Q: What does r²SCAN+rVV10 give for hexagonal BaPdSb (barium palladium antimonide) [P-6m2, no. 187]?
A: The C_abs/V of a small sphere in water (400–700 nm) is 29 μm²/μm³ and the C_abs/V of a small sphere in water (700–1350 nm) is 8.0 μm²/μm³.